First-principles data

1. bare (111)-oriented copper surface, ordered monolayer of the phosphonic acid C8H19O3P (R-PO(OH)2 → RPO3H* + ½ H2, R = octyl), molecular coverage 4.55 nm⁻², 1 per periodic cell: optB88-vdW on rev-vdW-DF2 geometries (remark: not checked against measurements; noisy by about 0.05 eV) φ (uncoated substrate) 5.06 eV